With RPBE//rev-vdW-DF2, we obtain for the elementary step Ni(C2H5)Cl* + * → Ni(C2H4)Cl* + H* on NiAl(100) with Al termination (remark: the barrier may be too low, as DFT didn't follow the whole path) an activation barrier from the adsorbed reactant of 0.41 eV.
Calculations on the reaction MoBr4* → MoBr3* + Br* on Si-terminated tetragonal MoSi2(112) precovered with 5.6 I per nm² (1.24 nm² cell) with optB88-vdW//rev-vdW-DF2 (remark: the same calculation in rev-vdW-DF2 missed its lab check on clean surfaces' barriers; the surface itself rearranges; the layer rearranges into a higher form than its reference, and a lower one may exist; the search may have missed a lower arrangement of the layer) yield an activation barrier from the adsorbed reactant of 0.72 eV, an energy of the transition state relative to the gas-phase reactant of 0.57 eV and an energy of the transition state less that on the clean surface, both relative to the gas of 3.49 eV.
With rev-vdW-DF2, we obtain for the reaction CHCHCHCHCH* → CHCHCHCHC* + H* on Pt(111) (remark: this method missed its lab check) an activation barrier from the adsorbed reactant of 0.53 eV.
Calculations on the reaction MoCp(CO)2(NO)* → MoCp(CO)(NO)* + CO* on Mo(321) precovered with 10.8 H per nm² (slab cell with a surface area of 1.67 nm²) with r2SCAN+rVV10//rev-vdW-DF2 (remark: the same calculation in rev-vdW-DF2 missed its lab check on clean surfaces' barriers; an adsorbed state may be short-lived) yield an activation barrier from the adsorbed reactant of 0.33 eV.